Simulation summary

* Cu$_5$AgPd$_2$ in I4/mmm, neutral Pd monovacancy (V$_{\mathrm{Pd}}$), 32-atom cell: r2SCAN+D3(BJ)-ATM density of states within about 0.4 eV of the Fermi energy 0.309 states/eV per atom
* PtRu$_2$W in Cmcm: PBEsol density of states within about 0.4 eV of the Fermi energy 0.544 states/eV per atom, modulus of rigidity (Hill average) 195.3 GPa, E$_{Hill}$ 491.4 GPa, highest zone-center phonon frequency of the computed cell 247.0 cm⁻¹, VRH Poisson's ratio 0.258, isotropic aggregate V$_P$ 5.929 km s⁻¹
* Ir$_3$MnLa$_2$ in R$\bar{3}$m, Ag substitutional on Ir (Ag$_{\mathrm{Ir}}$), 1 in 12: r²SCAN density of states within about 0.4 eV of the Fermi energy 0.649 states/eV per atom, spin polarization around the Fermi energy -6.61 %, net spin magnetization integrated over the cell 14.05 Bohr magnetons, largest on-site spin moment 3.730 Bohr magnetons
* InNb$_2$ in I4/mmm, Cr substitutional on Nb (Cr$_{\mathrm{Nb}}$), 1 in 18: TM density of states within about 0.4 eV of the Fermi energy 0.815 states/eV per atom
* AgLa$_2$Si$_3$ in Fmmm: WC density of states within about 0.4 eV of the Fermi energy 0.427 states/eV per atom
* Co$_4$YLa in Pmmm, Rh substitutional on Co (Rh$_{\mathrm{Co}}$) (site 2 of 2), 1 in 16: TASK density of states within about 0.4 eV of the Fermi energy 0.644 states/eV per atom, spin polarization around the Fermi energy -35.41 %, net spin magnetization integrated over the cell 18.38 Bohr magnetons, largest on-site spin moment 1.634 Bohr magnetons
* MgCu4Zn3 in P4/mmm: vdW-DF-cx density of states within about 0.4 eV of the Fermi energy 0.252 states/eV per atom
* PtPdNi2Si2 in P4mm, Cu substituting for Ni, 1 in 8: rVV10 density of states within about 0.4 eV of the Fermi energy 0.275 states/eV per atom
* L12 Ru$_3$Nb, Au substitutional on Ru (Au$_{\mathrm{Ru}}$), 1 in 24: r²SCAN density of states within about 0.4 eV of the Fermi energy 0.986 states/eV per atom
* Ti$_4$Sr$_4$O$_{11}$ in Pmm2, neutral Sr monovacancy (V$_{\mathrm{Sr}}$) (site 1 of 4), 38-atom cell: HSE06 density of states within about 0.4 eV of the Fermi energy 0.040 states/eV per atom, spin polarization around the Fermi energy 44.12 %, net spin magnetization integrated over the cell 2 Bohr magnetons, largest on-site spin moment 0.135 Bohr magnetons
* InAgSr$_6$ in C2/m, neutral Sr monovacancy (V$_{\mathrm{Sr}}$) (13-fold site), 32-atom cell: r2SCAN+D3(BJ) density of states within about 0.4 eV of the Fermi energy 0.957 states/eV per atom
* Ga$_2$Hf$_5$N$_3$ in R$\bar{3}$m, neutral Hf monovacancy (V$_{\mathrm{Hf}}$) (site 3 of 3), 40-atom cell: r²SCAN density of states within about 0.4 eV of the Fermi energy 0.323 states/eV per atom
* GeSiC in Cm, neutral Si vacancy (next to 2 C), 36-atom cell: r²SCAN density of states within about 0.4 eV of the Fermi energy 0.176 states/eV per atom
* ScS in P6$_3$/mmc, W substitutional on Sc (W$_{\mathrm{Sc}}$), 1 in 18: r2SCAN-L density of states within about 0.4 eV of the Fermi energy 0.594 states/eV per atom
* PbInTe in C2/m: HSE06+D3(BJ) density of states within about 0.4 eV of the Fermi energy 0.149 states/eV per atom
* Fe$_4$MnSc in F$\bar{4}$3m, Os substitutional on Fe (Os$_{\mathrm{Fe}}$), 1 in 16: BEEF-vdW density of states within about 0.4 eV of the Fermi energy 1.020 states/eV per atom, spin polarization around the Fermi energy -3.32 %, net spin magnetization integrated over the cell 41.07 Bohr magnetons, largest on-site spin moment 3.499 Bohr magnetons